Simulation summary

non-crystalline InGaZnO₄, O atom (of a hydroxyl; neighbours Ga at 1.90 Å (which has 4 O), In at 2.29 Å (5 O); H at 0.985 Å; 0.98 Å from the defect) at interstitial H (charge +1; as a hydroxyl; nearest metals Ga at 2.4 Å, Zn at 2.5 Å, In at 2.7 Å, Ga at 2.8 Å and In at 3.1 Å)
functional: r²SCAN
remark: not checked against measurements; a learned potential made the glass; without the cell's charged background, about 0.2 eV higher per unit of positive charge; with the core hole its sign may differ
initial-state O 1s binding-energy shift (relative to its element's mean in the defect-free film): 0.49 eV
initial-state O 1s binding-energy shift (relative to the same atom without the defect): 1.06 eV